Computed values

Formula & Symmetry & Case & Functional & Result \\
\hline
ScZn$_3$S$_4$ & Cmmm & lattice fixed to that of Mg$_3$ScS$_4$ & r2SCAN meta-GGA & λ$_e$-ph 0.404; 300 K electron mean free path 5.883 nm \\
Mo3Cu2Al3 & P3m1 & on the lattice of Ta3Cu2Al3 & GGA-PBEsol & phonon resistivity ρ$_{ph}$ perpendicular to c at T = 300 K 91.33 micro-ohm cm; phonon contribution to the c-axis resistivity at 300 K 244.0 micro-ohm cm; λ$_e$-ph 0.579; 300 K electron mean free path 2.133 nm \\